First-principles data

| crystal | space group | system | method | remark | formation energy [eV] |
|---|---|---|---|---|---|
| trigonal CoCuSn2 | P-3m1 | Cu_Co^0 center, supercell size: 36 atoms, reference: pure elements | PET-OMat-S (machine-learned potential) | - | 0.12 |
| hexagonal Ge5Si | P63mc | V_Ge^0 center (site 5 of 5), Ge-rich case, periodic cell with 48 atoms | MACE-MPA-0 (machine-learned potential) | - | 2.23 |
| chalcopyrite CuGaSe2 | - | V_Se^0 center, supercell size: 32 atoms, reference: pure elements | PBEsol | - | 2.56 |
| tetragonal ordered Mg0.75Cd0.25Cu2 | P-4m2 | Cu_Mg^0 center (next to 12 Cu and 4 Mg), supercell size: 24 atoms, reference: pure elements | r²SCAN | - | 0.85 |
| KInP2S7 | C2 | neutral S vacancy (site 2 of 4), 33-atom cell, from the pure elements | LDA | doubtful: it includes the strain energy of another functional's geometry | 1.33 |
| orthorhombic Cr3O8W | Cmmm | V_Cr^0 center (site 1 of 2), supercell size: 24 atoms, reference: pure elements | PBE | doubtful: it includes the strain energy of another functional's geometry | 4.93 |
| monoclinic Al2Ga2O8Si | C2/m | V_O^0 center (next to 1 Ga and 2 Si), supercell size: 26 atoms, reference: pure elements | PBE+D3 | doubtful: it includes the strain energy of another functional's geometry | 4.27 |
| orthorhombic CaH8Mg3 | Immm | V_H^0 center (next to 1 Ca, 1 H and 2 Mg), supercell size: 24 atoms, reference: pure elements | r²SCAN | - | 1.39 |